Calculated properties

Si–O bond cleavage in Si(OSiH3)2(OCH3)-OSiH3 (a cluster model of SiO2) by F⁻ in aqueous solution, plus 3 explicit H2O, etchant conc. 1 M, proceeding associatively
functional: PBE0-D3(BJ)/SMD//B3LYP-D4
remark: this method missed its lab check; in ωB97M-V/SMD it lies below a neighboring minimum, so is no barrier from that side
activation free energy from the separated reactants to the first transition state (Si–F bond formation) at 25 °C: 50.7 kJ mol⁻¹

Si–O scission in Si(OH)2F-OH by HF2⁻(aq), plus 3 explicit H2O, etchant conc. 1 M, proceeding associatively
functional: PBE0-D3(BJ)/SMD//B3LYP-D4
remark: this method missed its lab check; the change with temperature is unreliable
log10 of the pseudo-first-order Eyring rate constant per bond in s⁻¹ at 80 °C and 1 mol/L etchant: 6.5

CH2CHOH adsorbed on Pt(111)
functional: r²SCAN+rVV10//rev-vdW-DF2
remark: the same calculation in rev-vdW-DF2 missed its lab check on binding energies
adsorption Gibbs free energy ΔG_ads(T, p) at T = 200 °C and p = 10 Pa, harmonic approximation: -0.49 eV
adsorption Gibbs free energy ΔG_ads(T, p) at T = 300 °C and p = 10 Pa, harmonic approximation: -0.22 eV
adsorption Gibbs free energy ΔG_ads(T, p) at T = 400 °C and p = 10 Pa, harmonic approximation: 0.04 eV

low quartz (silica), defect pair of C replacing Si and Al replacing Si, charge -1, C1 symmetry, local vibrational mode: the 4th highest of 5, in a phonon gap
functional: r²SCAN
fractional contribution to the kinetic energy of the mode from one oxygen atom located 1.42 Å from the defect carbon: 0.26
fractional contribution to the kinetic energy of the mode from one oxygen atom located 1.41 Å from the defect carbon: 0.22
fraction of the mode's kinetic energy on a nearby Si atom (larger contribution of 2 such atoms): 0.16
fraction of the mode's kinetic energy localized on the defect's C atom: 0.13
normalised kinetic energy distribution (KED) weight of the Si atom contributing less to the mode out of 2 nearby: 0.13
fractional contribution to the kinetic energy of the mode from one oxygen atom located 1.32 Å from the defect carbon: 0.04

gas-phase reaction [Ge(NMe2)2]2 → 2 Ge(NMe2)2
functional: ωB97M-V//PBE0-D3(BJ)
remark: not checked against measurements
dissociation enthalpy at 298 K: 85.1 kJ mol⁻¹
G(products) − G(reactants) at 298 K and 1 bar: 24 kJ mol⁻¹
G(products) − G(reactants) at 500 K and 1 bar: -17 kJ mol⁻¹
G(products) − G(reactants) at 700 K and 1 bar: -58 kJ mol⁻¹

amorphous Ta2O5 with 4.7 OH/nm², reaction EtOH → OEt* + H* (by O-H scission; EtOH = ethanol), 1.27 nm² surface unit cell, gas-phase pressure of 10 Pa
functional: transition-state theory on optB88-vdW//r²SCAN+rVV10
remark: r2SCAN+rVV10 missed its lab check on sticking probabilities; a lower path may exist; one patch of a glass that a learned potential made; the slab has a lower form; with estimated vibrations
log10 k_fwd (k_fwd in s⁻¹, adsorbed reactant) at 250 °C: 6.4

slab of hexagonal wurtzite Al0.67Sc0.33N(0001) in contact on both sides with the (0001) surface of short-circuited zirconium electrodes, single-domain film 8 cation planes thick, less abundant cation ordered in zigzag chains, hexagonal close-packed zirconium strained to match the film
functional: r²SCAN+rVV10
remark: not checked against measurements; an interface reacted
P⊥(mid-film)/P⊥(bulk): 100 %

the gas-phase reaction TaI5 → TaI4 + I
functional: a collision-limit estimate on ωB97M-V//PBE0-D3(BJ) with Lindemann falloff
remark: not checked against measurements; unsure, as CCSD(T) disagrees
log10 of an upper bound on the rate constant in s⁻¹ at 300 °C, in 100 Pa of N2: 1.7

low-density amorphous InGaZnO4 (4.75 g/cm³), O atom (bonded to 2 In and 1 Ga; 3.32 Å from the defect) at an O vacancy (charge +2; the missing O was bonded to 1 In and 2 Ga; nearest metals Ga at 1.9 Å, Ga at 2.0 Å, In at 2.4 Å, Ga at 3.3 Å and Ga at 3.5 Å)
functional: r²SCAN
remark: not checked against measurements; a learned potential made the glass; without the cell's charged background, about 0.2 eV higher per unit of positive charge; with the core hole its sign may differ
initial-state chemical shift of the O 1s binding energy from its mean in the defect-free film: 0.32 eV
initial-state O 1s core-level binding energy shift relative to the same atom in the defect-free structure: 0.18 eV

bare CoSi2(111), ending in a Si-Co-Si trilayer, C atom (in C3H10AlN; bonded to 3 H and N; one of 3 alike) of reacted AlH3(NMe3) (split into C3H11AlN (on Co and Si) and H (on Co)), coverage 0.91 per nm²
functional: r²SCAN+rVV10
remark: other products may be lower
r(C-H): 1.09 angstrom
r(C-N): 1.48 angstrom
height relative to the topmost heavy atom of the surface before adsorption: 3.7 angstrom

Chevrel phase InMo6Se8, at the r2SCAN equilibrium geometry
functional: r²SCAN + Boltzmann transport with a constant mean free path
remark: this method missed its lab check; the bands' parts of the mean Hall coefficient nearly cancel, so unequal scattering could change even its sign
295 K Hall concentration (unsigned, from the mean Hall coefficient): 7.64 ×10²² cm⁻³
Hall mobility at 295 K divided by the mean free path in nm: 0.193 cm2/V·s

Au (space group Fm-3m), free-standing 0.71 nm thick (111) film, 3 atomic layers, 300 K, current along [10-1]
functional: RPBE on rescaled r²SCAN geometries
remark: not checked against measurements
ballistic conductance per width G/W at -0.2 eV relative to the Fermi level: 8.07 G₀/nm
ballistic conductance per width G/W at -0.1 eV relative to the Fermi level: 8.56 G₀/nm
ballistic conductance per width G/W at +0.1 eV relative to the Fermi level: 8.86 G₀/nm
ballistic conductance per width G/W at +0.2 eV relative to the Fermi level: 8.61 G₀/nm

amorphous Si36F8O68 representing fluorosilicate glass (SiOF) with 7 at.% F, one Kr atom, bottleneck of one cell, ring atoms: 11 Si and 11 O, center to nearest atom of unperturbed glass: 1.65 Å, shortest contact: 2.71 Å for Kr–F
functional: r²SCAN on r²SCAN+rVV10 geometries
remark: not checked against measurements; the glass is a bond-switching model
percolation barrier for permeation through the glass, measured from the free gas: 1.62 eV
bottleneck energy of the easiest diffusion path through the glass, relative to the most stable site: 1.67 eV

gas-phase ion-pair formation e⁻ + WF5(OEt) → WF5⁻ + OEt⁺ (rearranged) + e⁻
functional: PBE0-D3(BJ)//ωB97X-D3(BJ)
remark: not checked against measurements
thermochemical threshold Eth(0 K): 7.95 eV

adsorbate-free Ge(001)-(2×1), reaction BH3(g) → BH2* + H* (dissociative adsorption; BH2 goes to the Ge atom and H to the Ga atom) at the two atoms of one dimer (bare Ge and bare Ga), surface supercell of 2.56 nm²
functional: r²SCAN+rVV10
remark: this method missed its lab check on barriers
barrier height referenced to the adsorbed state: 0.67 eV
saddle-point energy relative to the separated reactants: -0.82 eV
reverse activation barrier Ea(rev): 0.11 eV

a-Ga-Zn-O (cation ratio Ga:Zn = 1:5), Ga atom (bonded to 4 O; 3.74 Å from the defect) at an O vacancy (charge +2; the missing O was bonded to 1 Ga and 3 Zn; nearest metals Zn at 2.1 Å, Zn at 2.2 Å, Zn at 2.3 Å, Ga at 2.4 Å and Zn at 3.5 Å)
functional: LAK on r²SCAN geometries
remark: such values missed their lab check; a learned potential made the glass; includes a lasting rearrangement of the glass
C_Q (e²qQ/h) of ⁷¹Ga: 20.1 MHz